We ran PET-OMat-S (machine-learned potential) on MnRuCoGa (F-43m) and found that its energy of formation is -0.2 eV per atom.
We ran rMS-RPBEl on InAl4P5 (I-4) (remark: doubtful: it includes the strain energy of another functional's geometry) and found that its energy of formation is -0.6 eV per atom.
When SnGeSSe (P21/m) is calculated with rev-vdW-DF2, the energy of formation is -0.4 eV per atom.
We ran DFT (LDA) on RbKMgH4 (I4mm) (remark: doubtful: it includes the strain energy of another functional's geometry) and found that its energy of formation is -0.5 eV per atom.